DFT results

compound; symmetry; case; observed; functional; remark; result
stannite-type Cu2ZnGeTe4; -; under biaxial strain of +1% in the (110) plane, other dimensions fixed; -; vdW-DF-cx; -; "elastic strain energy 2.273 meV/atom; mean in-plane stress σ_∥ (positive = tensile) 1.261 GPa"
V2WO8; #35; (001) biaxial strain, ε = +0.5%; -; r²SCAN; -; conduction-band effective mass 0.84 m_0
Cu2BiSbS2F4; #38; -; -; r²SCAN; -; formation energy from the elements -1.41 eV/atom
Ta2Mo3; #139; -; -; r²SCAN; -; "elastic stiffness constant C33 425.8 GPa; elastic stiffness constant C44 77.69 GPa; Hill-averaged Poisson ratio 0.324; longitudinal acoustic velocity (polycrystalline average) 5.370 km s⁻¹; transverse sound velocity v_t of the polycrystalline aggregate 2.741 km s⁻¹; Debye temperature from elastic wave velocities 359.7 K"
La4BiS7; #115; at 1 gigapascals; -; LDA; -; mean atomic volume 22.3 A^3/atom
MnI3; #193; UUDD spin arrangement; -; LDA; -; "largest on-site spin moment 3.628 μ_B; E − E(FM start) 18.26 meV per Mn atom"
Ag3O2; #166; -; -; MACE-MPA-0 (machine-learned potential); -; lowest ω_opt(Γ) (< 0 if imaginary) 73.65 cm-1
HfTaSnTe6; P3m1; +3% uniaxial strain along [11-20], other dimensions held; -; MVS; -; mean density of states in a window of roughly ±0.2 eV centred on E_F 0.311 states/eV per atom
anatase (TiO2); -; shear strain of +2.25% between the [001] and [100] directions; unstrained TiO2 (anatase, I41/amd): electron mass 1 m_e (single crystal); BLYP; -; conduction-band effective mass 0.61 m_0
Pt5PbP; #123; -; -; MACE-MPA-0 (machine-learned potential); without LO-TO splitting; ω_max(Γ) 324 cm-1
MgZn3SeTe3; #156; constrained to the MgCd3SeTe3 lattice; -; HSE; -; "computed E_g (direct) 1.187 eV; hole conductivity effective mass (directional harmonic mean) 0.299 m_0"
pyrochlore-type Sc2Si2O7; -; -; -; GGA-PBEsol; -; conduction-band effective mass 1.71 m_0
Sc6PtTe2; #189; -; -; r²SCAN; -; mean density of states in a window of roughly ±0.2 eV centred on E_F 1.125 states/eV per atom
AsSbSTe2; Cm; on the lattice of InSbSTe2; -; vdW-DF-C09; -; computed energy band gap 0.00 eV
CaLaCo4Ge4; #123; -; -; HSE; -; computed energy band gap 0.00 eV
Li2CaPbCl6; #146; -; -; HSE; -; computed E_g (direct) 5.277 eV
Ta6PdPt; Pm-3; +1.6% uniaxial strain along [111]; -; BEEF-vdW; -; "mean density of states in a window of roughly ±0.2 eV centred on E_F 1.073 states/eV per atom; elastic strain energy 2.540 meV/atom; tension-positive uniaxial stress 2.916 GPa"
B1 PbS; -; (110) biaxial strain, ε = +1%; unstrained PbS (rocksalt, Fm-3m): smallest direct gap 0.41 eV (300 K); GW (G0W0@PBE); -; computed E_g (direct) 0.797 eV
C13H6Se12; #2; constrained to the C13H6S12 lattice; -; r²SCAN+D3(BJ); -; mean density of states in a window of roughly ±0.4 eV centred on E_F 0.052 states/eV per atom
NbSe2Cl2; -; 2D sheet, +2% in-plane uniaxial strain perpendicular to the shortest lattice vector; -; r²SCAN; -; computed energy band gap 1.33 eV
BaAs2O6; C2/c; -1.5% uniaxial strain along [001]; -; GGA-PBEsol; -; mean atomic volume 14.0 A^3/atom
MgAl2P2; P63/mmc; -; -; PBEsol+D3; -; "modulus of rigidity (Hill average) 46.67 GPa; Young's modulus (Voigt–Reuss–Hill average) 116.7 GPa; elastic stiffness constant C11 151.9 GPa; elastic stiffness constant C12 42.66 GPa; elastic stiffness constant C13 39.39 GPa; elastic stiffness constant C33 152.8 GPa"
Nb4Cu3; #191; -; -; HISS; -; lowest ω_opt(Γ) (< 0 if imaginary) 111.2 cm-1
Ir2GaB; #63; -; -; r²SCAN; -; formation energy from the elements -0.33 eV/atom